{"compound": "monoclinic HfO2", "space_group": "P21/c", "system": "C on O's site next to Sc on Hf's site, charge +1, spin 1, on the O site with 3 Hf at a mean 2.08 Å, about C1 symmetry, nucleus: O with 3 Hf at 2.05 to 2.12 Å, 2.74 Å from the atom with the most spin", "method": "HSE06 hybrid DFT", "remark": "the ground state is unsure", "isotropic ¹⁷O hyperfine coupling a [MHz]": -7.82, "axial ¹⁷O hyperfine coupling b (A∥ = a + 2b) [MHz]": -3.88, "net spin on the atom (in its Voronoi cell) [electrons]": 0.050, "net s spin on the atom (in its PAW sphere) [electrons]": 0.002, "net p spin on the atom (in its PAW sphere) [electrons]": 0.036}
{"compound": "baddeleyite (zirconium(IV) oxide)", "system": "Co replacing Zr, charge +1, spin 2, about C1 symmetry, nucleus: O with 1 Co at 1.92 Å and 2 Zr at 2.08 to 2.09 Å, 1.92 Å from the atom with the most spin", "method": "DD-PBE0 on HSE06 geometries", "remark": "a lower, rearranged state exists; the ground state is unsure", "isotropic ¹⁷O hyperfine coupling a [MHz]": -2.06, "axial ¹⁷O hyperfine coupling b (A∥ = a + 2b) [MHz]": 4.22, "quadrupole coupling eQVzz/h of ¹⁷O [MHz]": -7.26, "net spin on the atom (in its Voronoi cell) [electrons]": -0.112}
{"compound": "corundum (aluminum(III) oxide)", "system": "Si–C complex (Si_Al–C_O), charge 0, spin 1/2, about C1 symmetry, nucleus: O with 4 Al at 1.85 to 1.97 Å, 2.74 Å from the atom with the most spin", "method": "r2SCAN on HSE06 geometries", "remark": "in a test radical the isotropic part was over 25% off the all-electron value", "isotropic ¹⁷O hyperfine coupling a [MHz]": -26.3, "axial ¹⁷O hyperfine coupling b (A∥ = a + 2b) [MHz]": -5.60}
{"compound": "rutile SnO2", "space_group": "P42/mnm", "system": "Sc on Sn's site, charge 0, spin 1/2, about Cs symmetry, nucleus: O with 2 Sn at 2.03 to 2.05 Å and 1 Sc at 2.09 Å, 2.95 Å from the atom with the most spin, mean of 2 alike", "method": "HSE06 hybrid DFT", "isotropic ¹⁷O hyperfine coupling a [MHz]": -3.83, "axial ¹⁷O hyperfine coupling b (A∥ = a + 2b) [MHz]": -4.23, "quadrupole coupling eQVzz/h of ¹⁷O [MHz]": 5.01, "field-gradient asymmetry η": 0.70, "net spin on the atom (in its Voronoi cell) [electrons]": 0.022, "net s spin on the atom (in its PAW sphere) [electrons]": 0.001}
{"compound": "ordered Hf₀.₅Zr₀.₅O₂", "space_group": "Pc, no. 7", "system": "Y–W complex (Y_Hf–W_Hf), polar orthorhombic phase, Hf and Zr in alternate (001) planes, charge 0, spin 1/2, about C1 symmetry, nucleus: O with 1 W at 2.00 Å, 2 Zr at 2.15 to 2.27 Å and 1 Hf at 2.36 Å, 2.0 Å from the atom with the most spin", "method": "HSE06 hybrid DFT", "isotropic ¹⁷O hyperfine coupling a [MHz]": 1.85, "axial ¹⁷O hyperfine coupling b (A∥ = a + 2b) [MHz]": -4.26, "quadrupole coupling eQVzz/h of ¹⁷O [MHz]": -2.72, "field-gradient asymmetry η": 0.84, "net spin on the atom (in its Voronoi cell) [electrons]": 0.027, "net p spin on the atom (in its PAW sphere) [electrons]": 0.003}
{"compound": "hafnium(IV) silicate (HfSiO₄)", "space_group": "I4₁/amd, no. 141", "system": "Ti replacing Hf, charge -2, spin 1, about Cs symmetry, nucleus: O with 1 Si at 1.60 Å, 1 Hf at 2.05 Å and 1 Ti at 2.30 Å, 2.3 Å from the atom with the most spin, mean of 2 alike", "method": "DD-PBE0 on HSE06 geometries", "isotropic ¹⁷O hyperfine coupling a [MHz]": -2.12, "axial ¹⁷O hyperfine coupling b (A∥ = a + 2b) [MHz]": 0.54, "quadrupole coupling eQVzz/h of ¹⁷O [MHz]": -3.51, "net spin on the atom (in its Voronoi cell) [electrons]": 0.020}